DFT results

| compound | space group | method | Im ε_inter at ħω = 0.5 eV | Im ε_inter at ħω = 0.75 eV | Im ε_inter at ħω = 1 eV | Im ε_inter at ħω = 1.25 eV | Im ε_inter at ħω = 1.5 eV | Im ε_inter at ħω = 2 eV |
|---|---|---|---|---|---|---|---|---|
| tricopper silicide (Cu3Si) | C2/m | r²SCAN | 34 | 28 | 27 | 26 | 21 | 18 |